Computed values

crystal  system  theory  remark  ²⁹Si isotropic hyperfine coupling constant [MHz]  b(²⁹Si) (A∥ = a + 2b) [MHz]
4H-silicon carbide  pair made of a carbon vacancy defect and a vanadium dopant on a silicon site, 4H polytype, charge -2, spin 1/2, on the hexagonal site of C and the quasi-cubic site of Si, about Cs symmetry, nucleus: Si with 4 C at 1.84 to 1.92 Å, 3.26 Å from the atom with the most spin, mean of 2 alike  HSE06  the isotropic part lacks core polarization  -19.6  -0.83
diamond cubic silicon  (Sb(Si)–Pt(Si)) defect complex, charge 0, spin 1/2, about Cs symmetry, nucleus: Si with 4 Si at 2.35 to 2.37 Å, 5.94 Å from the atom with the most spin, mean of 2 alike  DD-PBE0 on HSE06 geometries  the isotropic part lacks core polarization  -22.2  -2.56